Calculated properties

| formula | symmetry | case | functional | BEEF-vdW decomposition energy ΔE<sub>d</sub> (compound minus competing-phase mixture) [meV per atom] |
|---|---|---|---|---|
| Zr<sub>5</sub>Sb<sub>3</sub>O | #193 | compare: mixture | BEEF-vdW against the same mixture relaxed again | 70 |